Relaxed structures from a DFT study of atomic Cl adsorbed on Si-terminated TaSi2(10-12) precovered with 6.5 I per nm²

They can include metastable forms and reference structures, such as a clean host or a free molecule. Learned potentials proposed many of the starting structures, and made any amorphous part.

A slab (ClI10Si60Ta27), relaxed in rev-vdW-DF2 with the first 45 atoms held:
98
Lattice="14.3049 0 0 -4.6427 10.6756 0 0 0 22.5" pbc="T T F"
Si 10.787 1.638 6
Si 6.519 2.264 6.038
Si -0.298 5.197 6
Si 9.74 5.822 6.038
Si 2.923 8.755 6
Si -1.344 9.381 6.038
Si 13.721 0.529 6.488
Si 2.636 4.087 6.488
Si 5.857 7.646 6.488
Ta 8.317 0.564 6.88
Si 4.068 1.101 6.86
Ta 11.538 4.123 6.88
Si 7.289 4.66 6.86
Ta 0.454 7.681 6.88
Si 10.509 8.218 6.86
Ta 0.257 3.004 7.31
Ta 3.478 6.563 7.31
Ta 6.698 10.121 7.31
Ta 1.67 0.107 7.74
Ta 4.891 3.665 7.74
Ta 8.112 7.224 7.74
Si 9.069 3.049 7.759
Si -2.015 6.607 7.759
Si 1.205 10.166 7.759
Si 12.182 1.921 8.132
Si 1.098 5.48 8.132
Si 4.319 9.038 8.132
Si 6.761 2.045 8.581
Si 2.493 2.671 8.62
Si 9.981 5.604 8.581
Si 5.714 6.229 8.62
Si -1.103 9.162 8.581
Si 8.935 9.788 8.62
Si 9.695 0.936 9.069
Si -1.389 4.494 9.069
Si 1.831 8.053 9.069
Si 0.042 1.508 9.442
Si 3.263 5.067 9.442
Si 6.483 8.625 9.442
Ta 4.291 0.971 9.461
Ta 7.512 4.53 9.461
Ta 10.733 8.088 9.461
Ta 10.536 3.411 9.891
Ta -0.548 6.97 9.891
Ta 2.672 10.528 9.891
Ta 11.953 0.518 10.286
Si 5.046 3.464 10.334
Ta 0.854 4.076 10.269
Si 8.256 6.996 10.32
Ta 4.093 7.642 10.322
Si -2.794 10.575 10.314
Si 8.181 2.307 10.708
Si 11.382 5.88 10.697
Si 0.27 9.439 10.674
Si 12.772 3.089 11.139
Si 4.939 10.238 11.13
Si 2.657 2.433 11.186
Si 1.71 6.641 11.191
Si 9.141 9.562 11.198
Si 5.876 6.026 11.314
Si 5.693 1.353 11.768
Si 8.892 4.906 11.757
Si -2.204 8.469 11.753
Ta 0.25 1.43 11.961
Ta 3.441 4.94 12.002
Ta 6.778 8.564 11.952
Si 2.401 8.985 12.047
Si 10.411 1.892 12.136
Si -0.705 5.41 12.156
Ta 3.322 0.246 12.441
Ta 6.543 3.765 12.436
Ta 9.731 7.364 12.402
Ta 8 0.753 12.844
Ta 11.162 4.377 12.823
Ta 0.038 7.941 12.804
Si 12.263 0.412 12.878
Si 1.083 3.773 12.889
Si 4.48 8.36 12.978
Si -3.682 9.948 13.101
Si 4.128 2.758 13.163
Si 7.396 6.341 13.303
Si 8.81 3.115 13.521
Si -2.288 6.692 13.494
Si 0.96 10.227 13.52
Si 13.042 2.793 13.743
Si 1.397 5.953 13.804
Si 5.564 10.353 13.907
Cl 4.017 6.425 14.086
I 9.55 8.772 15.042
I 2.823 0.928 15.221
I 5.608 3.507 15.184
I 7.007 0.093 15.549
I 10.078 4.033 15.533
I -1.1 7.753 15.506
I 7.079 6.551 15.877
I -0.84 2.178 16.162
I 1.661 5.211 16.251
I 5.915 10.2 16.395

A slab (ClI10Si60Ta27), relaxed in rev-vdW-DF2 with the first 45 atoms held:
98
Lattice="14.3049 0 0 -4.6427 10.6756 0 0 0 22.5" pbc="T T F"
Si 10.787 1.638 6
Si 6.519 2.264 6.038
Si -0.298 5.197 6
Si 9.74 5.822 6.038
Si 2.923 8.755 6
Si -1.344 9.381 6.038
Si 13.721 0.529 6.488
Si 2.636 4.087 6.488
Si 5.857 7.646 6.488
Ta 8.317 0.564 6.88
Si 4.068 1.101 6.86
Ta 11.538 4.123 6.88
Si 7.289 4.66 6.86
Ta 0.454 7.681 6.88
Si 10.509 8.218 6.86
Ta 0.257 3.004 7.31
Ta 3.478 6.563 7.31
Ta 6.698 10.121 7.31
Ta 1.67 0.107 7.74
Ta 4.891 3.665 7.74
Ta 8.112 7.224 7.74
Si 9.069 3.049 7.759
Si -2.015 6.607 7.759
Si 1.205 10.166 7.759
Si 12.182 1.921 8.132
Si 1.098 5.48 8.132
Si 4.319 9.038 8.132
Si 6.761 2.045 8.581
Si 2.493 2.671 8.62
Si 9.981 5.604 8.581
Si 5.714 6.229 8.62
Si -1.103 9.162 8.581
Si 8.935 9.788 8.62
Si 9.695 0.936 9.069
Si -1.389 4.494 9.069
Si 1.831 8.053 9.069
Si 0.042 1.508 9.442
Si 3.263 5.067 9.442
Si 6.483 8.625 9.442
Ta 4.291 0.971 9.461
Ta 7.512 4.53 9.461
Ta 10.733 8.088 9.461
Ta 10.536 3.411 9.891
Ta -0.548 6.97 9.891
Ta 2.672 10.528 9.891
Ta 11.953 0.51 10.327
Si 5.061 3.47 10.312
Ta 0.857 4.099 10.292
Si 8.272 7.008 10.338
Si -2.806 10.544 10.314
Ta 4.095 7.65 10.362
Si 8.146 2.303 10.695
Si 11.411 5.898 10.69
Si 0.279 9.424 10.694
Si 5.987 6.01 11.107
Si 2.665 2.447 11.184
Si 12.781 3.126 11.151
Si 1.715 6.684 11.198
Si 9.108 9.517 11.212
Si 4.931 10.26 11.231
Si 8.939 4.929 11.642
Si 5.669 1.398 11.665
Si -2.169 8.435 11.781
Ta 0.29 1.45 11.954
Ta 3.49 4.979 11.991
Ta 6.698 8.491 11.992
Si 10.328 1.893 12.131
Si -0.69 5.486 12.119
Si 2.396 9.01 12.102
Ta 3.333 0.254 12.376
Ta 6.521 3.818 12.429
Ta 9.815 7.308 12.416
Ta 11.196 4.456 12.813
Si 12.334 0.875 12.919
Ta 7.849 0.957 12.939
Si 1.087 3.924 12.911
Ta 0.093 8.015 12.89
Si 4.107 2.771 13.104
Si -3.655 9.917 13.054
Si 4.875 6.789 13.206
Si 4.397 9.073 13.288
Si 8.87 3.276 13.432
Si 7.415 6.292 13.36
Si 0.98 10.378 13.56
Si -1.079 3.024 13.821
Si 1.771 6.135 13.76
Si -2.043 6.657 13.783
Cl 7.27 9.818 14.155
I 2.794 1.529 15.025
I 6.341 2.6 15.11
I 10.18 8.51 15.153
I 9.991 4.163 15.484
I 4.253 10.58 15.491
I 0.491 9.001 15.675
I 6.649 6.606 15.881
I 2.582 5.593 16.119
I -0.857 2.089 16.19
I -1.441 6.042 16.273

A slab (ClI10Si60Ta27), relaxed in rev-vdW-DF2 with the first 45 atoms held:
98
Lattice="14.3049 0 0 -4.6427 10.6756 0 0 0 22.5" pbc="T T F"
Si 10.787 1.638 6
Si 6.519 2.264 6.038
Si -0.298 5.197 6
Si 9.74 5.822 6.038
Si 2.923 8.755 6
Si -1.344 9.381 6.038
Si 13.721 0.529 6.488
Si 2.636 4.087 6.488
Si 5.857 7.646 6.488
Ta 8.317 0.564 6.88
Si 4.068 1.101 6.86
Ta 11.538 4.123 6.88
Si 7.289 4.66 6.86
Ta 0.454 7.681 6.88
Si 10.509 8.218 6.86
Ta 0.257 3.004 7.31
Ta 3.478 6.563 7.31
Ta 6.698 10.121 7.31
Ta 1.67 0.107 7.74
Ta 4.891 3.665 7.74
Ta 8.112 7.224 7.74
Si 9.069 3.049 7.759
Si -2.015 6.607 7.759
Si 1.205 10.166 7.759
Si 12.182 1.921 8.132
Si 1.098 5.48 8.132
Si 4.319 9.038 8.132
Si 6.761 2.045 8.581
Si 2.493 2.671 8.62
Si 9.981 5.604 8.581
Si 5.714 6.229 8.62
Si -1.103 9.162 8.581
Si 8.935 9.788 8.62
Si 9.695 0.936 9.069
Si -1.389 4.494 9.069
Si 1.831 8.053 9.069
Si 0.042 1.508 9.442
Si 3.263 5.067 9.442
Si 6.483 8.625 9.442
Ta 4.291 0.971 9.461
Ta 7.512 4.53 9.461
Ta 10.733 8.088 9.461
Ta 10.536 3.411 9.891
Ta -0.548 6.97 9.891
Ta 2.672 10.528 9.891
Ta 11.945 0.542 10.32
Si 5.051 3.442 10.319
Ta 0.874 4.071 10.295
Si 8.271 7.014 10.341
Ta 4.084 7.639 10.285
Si -2.814 10.575 10.298
Si 8.123 2.321 10.678
Si 11.397 5.86 10.707
Si 0.306 9.44 10.693
Si 12.802 3.129 11.128
Si 1.7 6.63 11.135
Si 5.896 6.005 11.229
Si 9.047 9.539 11.181
Si 4.919 10.212 11.204
Si 2.711 2.463 11.258
Si 5.652 1.35 11.736
Si -2.169 8.435 11.736
Si 8.896 4.903 11.791
Ta 0.338 1.451 11.934
Si 10.254 1.868 12.045
Ta 3.493 4.967 11.985
Ta 6.663 8.533 12.004
Si -0.66 5.443 12.124
Si 2.504 8.975 12.174
Ta 3.281 0.222 12.412
Ta 6.518 3.795 12.409
Ta 9.769 7.322 12.477
Ta 7.889 0.822 12.819
Ta 11.215 4.313 12.839
Ta 0.088 7.921 12.81
Si 1.191 3.963 12.909
Si 4.305 7.359 12.896
Si 12.346 1.264 12.967
Si -3.734 9.825 13.036
Si 7.393 6.383 13.146
Si 4.149 2.748 13.313
Si 8.814 3.105 13.517
Si -2.248 6.647 13.51
Si 0.888 10.265 13.512
Si 2.009 6.411 13.744
Si 4.63 9.53 13.84
Si -0.875 3.229 13.917
Cl 7.336 10.017 14.073
I 2.034 0.082 15.098
I 6.372 5.091 15.068
I 9.374 7.58 15.355
I 6.754 0.575 15.517
I 10.186 3.81 15.537
I -0.937 7.429 15.525
I 3.786 2.891 15.877
I 2.427 6.28 16.241
I 5.076 9.01 16.324
I -0.478 2.901 16.384

A slab (ClI10Si60Ta27), relaxed in rev-vdW-DF2 with the first 45 atoms held:
98
Lattice="14.3049 0 0 -4.6427 10.6756 0 0 0 22.5" pbc="T T F"
Si 10.787 1.638 6
Si 6.519 2.264 6.038
Si -0.298 5.197 6
Si 9.74 5.822 6.038
Si 2.923 8.755 6
Si -1.344 9.381 6.038
Si 13.721 0.529 6.488
Si 2.636 4.087 6.488
Si 5.857 7.646 6.488
Ta 8.317 0.564 6.88
Si 4.068 1.101 6.86
Ta 11.538 4.123 6.88
Si 7.289 4.66 6.86
Ta 0.454 7.681 6.88
Si 10.509 8.218 6.86
Ta 0.257 3.004 7.31
Ta 3.478 6.563 7.31
Ta 6.698 10.121 7.31
Ta 1.67 0.107 7.74
Ta 4.891 3.665 7.74
Ta 8.112 7.224 7.74
Si 9.069 3.049 7.759
Si -2.015 6.607 7.759
Si 1.205 10.166 7.759
Si 12.182 1.921 8.132
Si 1.098 5.48 8.132
Si 4.319 9.038 8.132
Si 6.761 2.045 8.581
Si 2.493 2.671 8.62
Si 9.981 5.604 8.581
Si 5.714 6.229 8.62
Si -1.103 9.162 8.581
Si 8.935 9.788 8.62
Si 9.695 0.936 9.069
Si -1.389 4.494 9.069
Si 1.831 8.053 9.069
Si 0.042 1.508 9.442
Si 3.263 5.067 9.442
Si 6.483 8.625 9.442
Ta 4.291 0.971 9.461
Ta 7.512 4.53 9.461
Ta 10.733 8.088 9.461
Ta 10.536 3.411 9.891
Ta -0.548 6.97 9.891
Ta 2.672 10.528 9.891
Ta 11.957 0.538 10.273
Si 5.06 3.462 10.303
Ta 0.852 4.08 10.267
Si 8.259 6.997 10.319
Ta 4.081 7.64 10.349
Si -2.808 10.552 10.313
Si 8.198 2.319 10.678
Si 11.391 5.881 10.696
Si 0.323 9.425 10.693
Si 12.763 3.085 11.136
Si 4.922 10.198 11.142
Si 2.585 2.401 11.151
Si 5.933 6.02 11.226
Si 1.704 6.624 11.157
Si 9.086 9.543 11.208
Si 5.741 1.292 11.691
Si 8.902 4.914 11.729
Si -2.193 8.445 11.749
Ta 0.225 1.413 11.968
Ta 6.703 8.533 11.994
Ta 3.484 4.978 12.088
Si 2.534 9.017 12.127
Si 10.39 1.887 12.188
Si -0.666 5.415 12.189
Ta 3.314 0.212 12.422
Ta 6.536 3.783 12.377
Ta 9.727 7.361 12.406
Ta 7.966 0.85 12.809
Ta 11.161 4.389 12.82
Ta 0.067 7.936 12.811
Si 12.226 0.416 12.879
Si 4.132 2.607 12.929
Si 1.086 3.792 12.894
Si 4.488 7.48 13.021
Si -3.702 9.92 13.082
Si 7.37 6.321 13.31
Si 8.788 3.187 13.527
Si -2.265 6.693 13.503
Si 0.988 10.233 13.508
Si 13.055 2.812 13.733
Si 1.653 6.078 13.749
Si 5.431 10.215 13.749
I 4.891 4.29 14.69
Cl 3.798 7.828 15.024
I 9.547 8.748 15.048
I 2.86 0.994 15.189
I 6.864 0.536 15.513
I 10.12 4.024 15.529
I -1.073 7.748 15.508
I 7.142 6.429 15.956
I -0.787 2.258 16.155
I 1.697 5.229 16.196
I 5.989 10.323 16.232

A slab (ClI10Si60Ta27), relaxed in rev-vdW-DF2 with the first 45 atoms held:
98
Lattice="14.3049 0 0 -4.6427 10.6756 0 0 0 22.5" pbc="T T F"
Si 10.787 1.638 6
Si 6.519 2.264 6.038
Si -0.298 5.197 6
Si 9.74 5.822 6.038
Si 2.923 8.755 6
Si -1.344 9.381 6.038
Si 13.721 0.529 6.488
Si 2.636 4.087 6.488
Si 5.857 7.646 6.488
Ta 8.317 0.564 6.88
Si 4.068 1.101 6.86
Ta 11.538 4.123 6.88
Si 7.289 4.66 6.86
Ta 0.454 7.681 6.88
Si 10.509 8.218 6.86
Ta 0.257 3.004 7.31
Ta 3.478 6.563 7.31
Ta 6.698 10.121 7.31
Ta 1.67 0.107 7.74
Ta 4.891 3.665 7.74
Ta 8.112 7.224 7.74
Si 9.069 3.049 7.759
Si -2.015 6.607 7.759
Si 1.205 10.166 7.759
Si 12.182 1.921 8.132
Si 1.098 5.48 8.132
Si 4.319 9.038 8.132
Si 6.761 2.045 8.581
Si 2.493 2.671 8.62
Si 9.981 5.604 8.581
Si 5.714 6.229 8.62
Si -1.103 9.162 8.581
Si 8.935 9.788 8.62
Si 9.695 0.936 9.069
Si -1.389 4.494 9.069
Si 1.831 8.053 9.069
Si 0.042 1.508 9.442
Si 3.263 5.067 9.442
Si 6.483 8.625 9.442
Ta 4.291 0.971 9.461
Ta 7.512 4.53 9.461
Ta 10.733 8.088 9.461
Ta 10.536 3.411 9.891
Ta -0.548 6.97 9.891
Ta 2.672 10.528 9.891
Ta 11.949 0.521 10.324
Si 5.062 3.434 10.314
Ta 0.863 4.083 10.303
Si 8.249 6.999 10.324
Si -2.808 10.577 10.314
Ta 4.091 7.653 10.363
Si 8.135 2.317 10.682
Si 11.391 5.862 10.68
Si 0.283 9.442 10.704
Si 2.713 2.447 11.14
Si 12.804 3.094 11.135
Si 5.952 5.993 11.125
Si 1.712 6.658 11.166
Si 9.058 9.521 11.203
Si 4.937 10.246 11.21
Si 8.896 4.908 11.689
Si -2.156 8.416 11.721
Si 5.655 1.332 11.754
Ta 3.481 4.953 11.977
Ta 6.68 8.49 11.98
Ta 0.365 1.465 12.09
Si 10.28 1.896 12.082
Si -0.699 5.478 12.073
Si 2.353 9.022 12.098
Ta 3.306 0.225 12.397
Ta 6.514 3.806 12.42
Ta 9.756 7.309 12.391
Ta 7.888 0.846 12.837
Ta 11.16 4.371 12.804
Ta 0.076 7.945 12.846
Si 1.089 4.08 12.935
Si 12.322 1.061 12.967
Si -3.686 9.789 13.01
Si 4.16 2.752 13.128
Si 4.739 6.869 13.164
Si 7.332 6.294 13.338
Si 4.358 9.108 13.306
Si 8.774 3.2 13.471
Si -2.234 6.64 13.494
Si 1.992 6.354 13.75
Si 0.877 10.307 13.781
Si -1.029 3.232 13.859
Cl 7.16 9.926 14.11
I 2.007 1.436 14.661
I 9.93 8.483 15.127
I 5.692 3.237 15.178
I 8.783 0.13 15.475
I 9.974 4.159 15.494
I -0.875 7.236 15.543
I 6.701 6.726 15.869
I 2.582 5.866 16.186
I -0.812 2.82 16.376
I 0.527 10.488 16.379

A slab (I10Si60Ta27), relaxed in rev-vdW-DF2 with the first 45 atoms held:
97
Lattice="14.3049 0 0 -4.6427 10.6756 0 0 0 22.5" pbc="T T F"
Si 10.787 1.638 6
Si 6.519 2.264 6.038
Si -0.298 5.197 6
Si 9.74 5.822 6.038
Si 2.923 8.755 6
Si -1.344 9.381 6.038
Si 13.721 0.529 6.488
Si 2.636 4.087 6.488
Si 5.857 7.646 6.488
Ta 8.317 0.564 6.88
Si 4.068 1.101 6.86
Ta 11.538 4.123 6.88
Si 7.289 4.66 6.86
Ta 0.454 7.681 6.88
Si 10.509 8.218 6.86
Ta 0.257 3.004 7.31
Ta 3.478 6.563 7.31
Ta 6.698 10.121 7.31
Ta 1.67 0.107 7.74
Ta 4.891 3.665 7.74
Ta 8.112 7.224 7.74
Si 9.069 3.049 7.759
Si -2.015 6.607 7.759
Si 1.205 10.166 7.759
Si 12.182 1.921 8.132
Si 1.098 5.48 8.132
Si 4.319 9.038 8.132
Si 6.761 2.045 8.581
Si 2.493 2.671 8.62
Si 9.981 5.604 8.581
Si 5.714 6.229 8.62
Si -1.103 9.162 8.581
Si 8.935 9.788 8.62
Si 9.695 0.936 9.069
Si -1.389 4.494 9.069
Si 1.831 8.053 9.069
Si 0.042 1.508 9.442
Si 3.263 5.067 9.442
Si 6.483 8.625 9.442
Ta 4.291 0.971 9.461
Ta 7.512 4.53 9.461
Ta 10.733 8.088 9.461
Ta 10.536 3.411 9.891
Ta -0.548 6.97 9.891
Ta 2.672 10.528 9.891
Ta 11.954 0.524 10.274
Si 5.062 3.457 10.312
Ta 0.864 4.088 10.278
Si 8.265 7.001 10.322
Ta 4.093 7.636 10.282
Si -2.799 10.569 10.325
Si 8.185 2.314 10.693
Si 11.394 5.876 10.693
Si 0.316 9.432 10.691
Si 12.77 3.091 11.142
Si 1.697 6.633 11.137
Si 4.915 10.185 11.138
Si 2.613 2.412 11.196
Si 9.094 9.55 11.231
Si 5.872 6.02 11.321
Si 5.694 1.321 11.743
Si 8.89 4.897 11.74
Si -2.196 8.455 11.767
Ta 0.233 1.42 11.979
Ta 3.471 4.948 11.992
Ta 6.707 8.527 11.991
Si 10.404 1.875 12.2
Si -0.667 5.42 12.184
Si 2.547 8.987 12.162
Ta 6.524 3.769 12.422
Ta 9.735 7.347 12.407
Ta 3.318 0.225 12.467
Ta 7.963 0.807 12.815
Ta 11.157 4.388 12.815
Ta 0.088 7.934 12.803
Si 12.236 0.395 12.888
Si 1.134 3.92 12.917
Si 4.366 7.516 12.932
Si 4.138 2.704 13.085
Si -3.694 9.926 13.11
Si 7.377 6.304 13.309
Si 8.797 3.148 13.529
Si -2.246 6.68 13.502
Si 0.982 10.227 13.525
Si -1.132 2.956 13.74
Si 2.111 6.513 13.732
Si 5.398 10.164 13.735
I 5.416 3.587 15.117
I 9.602 8.68 15.061
I 2.819 0.756 15.27
I 7.006 0.219 15.547
I 10.065 4.093 15.526
I -0.949 7.544 15.523
I 6.89 6.607 15.83
I -0.601 2.658 16.202
I 2.569 6.134 16.203
I 6.01 10.365 16.214
